{"formula": "CHCHCHCHCCHC(a) → CCHCHCHCCHC(a) + H(a) on the Ni(111) facet", "xc": "harmonic transition-state theory on r2SCAN+rVV10//rev-vdW-DF2", "remark": "the same calculation in rev-vdW-DF2 missed its lab check on barriers", "log10 of the forward rate constant in s⁻¹ at 200 °C": 8.9, "log10 of the forward rate constant in s⁻¹ at 300 °C": 9.7, "log10 of the forward rate constant in s⁻¹ at 400 °C": 10.3, "log10 of the reverse reaction rate per site in s⁻¹ at unit coverages and 300 °C": 8.3}
{"formula": "H3O⁺-assisted Si–O bond cleavage by HF in the low-k organosilicate cluster model Si(CH3)(OH)2-OSiH3 in aqueous solution", "case": "explicit solvation by 3 extra waters, 1 molar etchant in preassociated form, associative channel", "xc": "LC-ωPBE-D3(BJ)/SMD//B3LYP-D4", "remark": "this method missed its lab check", "free energy of activation ΔG_act (25 °C, max. rise from reactants or any prior minimum) [kJ mol⁻¹]": 65.9, "log10 of the pseudo-first-order Eyring rate constant per bond in s⁻¹ at 25 °C and 1 mol/L preassociated etchant": 1.2}
{"formula": "otherwise H-covered Si(001)-2×1", "case": "band of the symmetric B-Cl stretch of Cl bonded to B (mixed with the motion of the slab's own bonds; Si-B stretch of B bonded to two Cl and Si; one mode per cell) at the reacting site after the step BCl3(g) → BCl2* + Cl* (at the two atoms of one dimer (bare Si and bare Si)), 2.4 nm² cell", "xc": "r2SCAN+rVV10", "remark": "the product may have lower forms", "vibrational frequency in the harmonic approximation [cm⁻¹]": 451}
{"formula": "interstitial O in amorphous In-Ga-Zn oxide (In:Ga:Zn = 2:1:3)", "case": "charge -1, with O bonded to Zn at 1.96 Å, Ga at 2.01 Å, Zn at 2.07 Å, Zn at 2.37 Å", "xc": "r²SCAN", "remark": "a learned potential made the glass; a lower form of another sort isn't counted", "Bader partial charge on that oxygen [e]": -1.06}
{"formula": "octafluorocyclobutane adsorbed on hydroxylated α-Al2O3(0001), with 15.3 bridging OH per nm²", "case": "undissociated, 0.73 molecules/nm²", "xc": "r2SCAN+rVV10", "shortest hydrogen bond donated by surface O-H groups, H···F distance [angstrom]": 2.20, "largest Δr(C–F) upon adsorption [angstrom]": 0.013}
{"formula": "reaction Rh(C2H4)2(acac)(g) + 7 HCOOH(g) → Rh(s) + 16 CO(g) + 29/2 H2(g)", "case": "acac: acetylacetonate", "xc": "r2SCAN+rVV10//rev-vdW-DF2", "remark": "this method missed its lab check, putting depositions too far uphill", "ΔE_rxn (electronic) [eV]": 22.21, "reaction free energy at 200 °C with each gas at 1 bar [eV]": 3.74, "reaction free energy at 300 °C with each gas at 1 bar [eV]": 0.66, "reaction free energy at 400 °C with each gas at 1 bar [eV]": -2.43}
{"formula": "B-substituted wurtzite GaN (16.7% cation-site substitution)", "case": "+3% biaxially strained (0001) film, disorder represented by a single Ga40B8N48 SQS, concerted polarization flip through the flat-layered hexagonal structure", "xc": "GGA-PBEsol", "switched charge density along c divided by two (Ps) [μC/cm²]": 134.2}
{"formula": "the gas-phase dissociative ionization e⁻ + AuCl(NH3) → Au(NH3)⁺ + Cl + 2 e⁻", "xc": "ωB97M-V//ωB97X-D3(BJ)", "remark": "not checked against measurements", "thermochemical threshold Eth(0 K) [eV]": 11.02}
{"formula": "cubic rocksalt (B1) GaN with 8.33% lutetium substitution on the cation sublattice", "case": "stress-free, Ga44Lu4N48 SQS supercell, one configuration", "xc": "GGA-PBEsol", "remark": "the same calculation in r2SCAN+rVV10 missed its lab check", "ΔE vs. wurtzite (B4) [meV per formula unit]": 714.3}
{"formula": "quartz (silicon(IV) oxide)", "sg": "P3_221, no. 154", "case": "point defect Mg(Si), energetically preferred configuration in each charge state", "xc": "HSEsol", "remark": "the supercell may bias an open shell's anisotropy; not checked against measurements", "formation energy shift per percent of tensile biaxial (001) strain, q = -1, at EF = EV [meV/%]": -75, "rate of change of the formation energy with uniaxial-stress tensile strain along [100], q = -1, Fermi energy at the valence band edge, lowest value over orientations [meV/%]": -52, "upper limit over orientations of the formation energy vs. tensile strain slope, uniaxial stress along [100], charge -1, Fermi energy at the valence band edge [meV/%]": 0}
{"formula": "homogeneous gas reaction in which WOF4 and Si2H6 swap ligands to yield WH(O)F3 and SiH3SiH2F", "xc": "CCSD(T)//ωB97X-D3(BJ)", "remark": "not checked against measurements", "ΔrH(298 K) [kJ mol⁻¹]": 14.1}
{"formula": "bare Cu(111) versus dried amorphous SiO2, with strained, exposed Si and 1.4 free OH per nm²", "case": "initial uptake of tetrakis(ethylmethylamido)hafnium with no inhibitor, precursor supplied at 10 Pa", "xc": "transition-state theory on rev-vdW-DF2//r2SCAN+rVV10 (no better than guessing on published processes)", "remark": "this method missed its lab check on sticking probabilities; first steps on ideal surfaces, not a film's selectivity; one patch of a glass that a learned potential made; the slab has a lower form; this approach missed its lab check on selectivity; uptake on Cu(111) may be too high; uptake on dried SiO2 may be too high", "log10 of the uptake rate on Cu(111) over that on dried SiO2 (150 °C)": 0.0, "log10 of the uptake rate on Cu(111) over that on dried SiO2 (250 °C)": -0.4, "log10 of the uptake rate on Cu(111) over that on dried SiO2 (350 °C)": -1.5}